HF-induced splitting of the Si–N bond in a water-solvated silicon nitride cluster (Si(OH)3-NH2), 1 M etchant, no further explicit water, associative path by ωB97M-V/SMD//B3LYP-D4 (remark: this method missed its lab check) => free energy of the pre-reaction complex with respect to the isolated reactants at 25 °C 1.5 kJ/mol, free energy of the Si–F bond-forming transition state TS1 relative to the isolated reactants at 25 °C 16.9 kJ/mol, G_rel of the intermediate (adduct, 25 °C, separated reactants as reference) -74.4 kJ/mol, G_rel(TS2) at 25 °C (Si–N bond rupture, isolated reactants = 0) -54.7 kJ/mol, Gibbs energy ΔG of the post-reactive complex relative to the reactants at infinite separation (25 °C) -66.8 kJ/mol
Co (space group P6_3/mmc, no. 194), [-12-10] step on the (10-10) surface, vicinal surface: (30-31), unreconstructed, step height: one layer, terrace width: 11.9 Å, terrace termination: short d_12, edge termination: lowest PBEsol energy, min. CN: 8 (Co) by LDA on rescaled PBEsol geometries (remark: such dipoles came out smaller than the few measured ones) => electric dipole moment of one repeat length of step (positive for work function change ΔΦ < 0) -0.027 D
the aqueous equilibrium [Ce(H2O)8]³⁺ + C7H5O2⁻ ⇌ [Ce(C7H5O2)(H2O)7]²⁺ + H2O, ligand, in any protonation state: benzoate by ωB97M-V/SMD//B3LYP-D4 with no outer waters (remark: this method missed its lab check; the method's mean absolute error on like measurements is 9.3 log units) => log K for binding at 25 °C 6.8, standard free energy of reaction (ΔG°_r, 25 °C) -39.0 kJ/mol
rearranged form of bare monoclinic ZrO2(001), after replacing 11.2 O per nm² by S, in-plane supercell area: 1.07 nm2 by r²SCAN+rVV10 (remark: a rebuilt layer, which a real surface needn't reach) => highest occupied energy level in the top half of the slab with respect to vacuum -7.10 eV, conduction band minimum of the slab's upper half relative to vacuum -5.35 eV